Computed values

PET-OMat-S+D3(BJ) (machine-learned potential) run on MoTe4Br (P-1, #2), nanosheet, 2-layer finished: cleavage energy = 0.4 J m-2
LDA run on Cd2SnGeO6 (R3, #146), Bi(Ge), 1 out of 4 (remark: doubtful: it includes the strain energy of another functional's geometry) finished: ΔE_sub = 3.2 eV